Computed values

With rVV10, we obtain for a plutonium diantimonide(110) slab (space group Cmce) (d_slab = 8.6 Å) a work function Φ of 3.89 eV.

Calculations on a Ti6CN3(100) slab (space group P2_1/m) (d_slab = 8.0 Å) with rVV10 yield a work function Φ of 3.56 eV.

With DFT (r2SCAN), we obtain for a NbIrB3(001) slab (space group Cmcm) (d_slab = 9.5 Å) a work function Φ of 5.13 eV.

With hybrid DFT (HSE06), we obtain for a (100) slab of La2SnSe5 (thickness: approx. 12 Å, indexing: ordered cell, substitution: S for outermost Se) a work function Φ of 5.41 eV.

With BEEF-vdW, we obtain for a LiCe2O3H(100) slab (space group Immm) (d_slab = 6.9 Å) a work function Φ of 2.58 eV.

With v2-sregTM, we obtain for a TaMo2B2(100) slab (space group P4/mbm) (d_slab = 6.1 Å) a work function Φ of 4.51 eV.

With DFT (r2SCAN), we obtain for a substitutional vanadium impurity at the Ta site (13-fold site) in a sheet of Ta2S (12.5% V-doped) (remark: doubtful) a work function Φ of 4.04 eV.

Calculations on a VW3(110) slab (space group Fm-3m) (d_slab = 6.6 Å) with hybrid DFT (HSE06) yield a work function Φ of 4.97 eV.

Calculations on a ScHf2N3(11-20) slab (space group P-3m1) (d_slab = 9.5 Å) with rev-vdW-DF2 yield a work function Φ of 3.42 eV.

With rVV10, we obtain for a freestanding sheet of IrSnS4 (space group C2/m) (4 monolayers) a work function Φ of 6.32 eV.

With DFT-LDA, we obtain for a (100) film of Sc2ZrIn (about 13 Å thick ({110} on the underlying tetragonal axes)) a work function Φ of 3.75 eV.

With r²SCAN+SOC, we obtain for a CaLa4Au5(110) slab (space group P4/mmm) (d_slab = 10.4 Å) a work function Φ of 2.80 eV.

With HISS, we obtain for a PdAuIn4(101) slab (space group P4/mmm) (d_slab = 11.1 Å) a work function Φ of 4.13 eV.

Calculations on a PtTe5(100) slab (space group Cmmm) (d_slab = 4.1 Å) with MS-B86bl (remark: doubtful) yield a work function Φ of 4.86 eV.

Calculations on a Ni2InSn2(100) slab (space group Pmmn) (d_slab = 4.4 Å) with DFT (r2SCAN) yield a work function Φ of 4.43 eV.

With hybrid DFT (HSE06), we obtain for a Hf3Si2(101) slab (space group P4/mbm) (d_slab = 4.8 Å) a work function Φ of 3.72 eV.

Calculations on a Hf5TaC6(010) slab (space group C2/m) (d_slab = 9.7 Å) with DFT (PBEsol) yield a work function Φ of 3.47 eV.

With hybrid DFT (HSE06), we obtain for a (10-10) slab of GdPt2In (t ≈ 8 Å, outermost Gd atoms replaced with Y) a work function Φ of 3.89 eV.

Calculations on a CaMgPd(010) slab (space group Pnma) (d_slab = 8.6 Å) with hybrid DFT (HSE06) yield a work function Φ of 3.29 eV.

With rMS-RPBEl, we obtain for a Ga2SbS4(100) slab (space group I4/m) (d_slab = 14.4 Å) a work function Φ of 5.46 eV.

Calculations on a Rh3Ni4(001) slab (space group I4/mmm) (d_slab = 12.2 Å) with DFT-LDA (remark: doubtful) yield a work function Φ of 5.37 eV.

With DFT (r2SCAN), we obtain for a Ba8CuGa2(001) slab (space group C2/m) (d_slab = 15.0 Å) a work function Φ of 2.19 eV.

With DFT (PBEsol), we obtain for the (010) surface of Ba5Ca (space group Amm2) (6.4 Å film) a work function Φ of 2.45 eV.

With r²SCAN+D3(BJ)-ATM, we obtain for an ordered V2In0.5Al0.5C(11-20) slab (space group P-6m2) (d_slab = 4.4 Å) a work function Φ of 4.22 eV.

Calculations on a TaRuGe(11-20) slab (space group P-6m2) (d_slab = 4.3 Å) with r²SCAN+rVV10 yield a work function Φ of 4.63 eV.

With hybrid DFT (HSE06), we obtain for a MnFe2Ni(11-20) slab (space group R-3m) (d_slab = 3.6 Å) (remark: doubtful) a work function Φ of 3.67 eV.

With TASK, we obtain for a Ta2WMn(110) slab (space group P4/mmm) (d_slab = 11.0 Å) (remark: doubtful: a missing or small moment may come from starting with too little spin, or none) a work function Φ of 4.44 eV.

With DFT (PBEsol), we obtain for a Mg3PtPd2(110) slab (space group P4/mmm) (d_slab = 12.7 Å) a work function Φ of 4.07 eV.

Calculations on a VCr(110) slab (space group Imma) (d_slab = 7.0 Å) with DFT (PBEsol) yield a work function Φ of 4.13 eV.

Calculations on an ordered Hf0.25Zr0.5Ti0.25N(110) slab (space group P4mm) (d_slab = 6.7 Å) with optB88-vdW yield a work function Φ of 2.66 eV.

Calculations on a (100) film of CaZn2GaSi (about 8 Å thick (on the ordered crystal's own axes), with Sr for the outermost Ca) with optB88-vdW yield a work function Φ of 3.43 eV.

With mBEEF, we obtain for a HfFe6Sn6(10-11) slab (space group P6/mmm) (d_slab = 4.1 Å) (remark: not the ground state) a work function Φ of 4.69 eV.